{"formula": "orthorhombic platinum monosilicide", "sg": "Pnma", "case": "(001) surface, 11.8 Å thin film", "xc": "r2SCAN meta-GGA", "vacuum work function [eV]": 4.82, "measured": "PtSi (Pnma): work function = 4.97 eV"}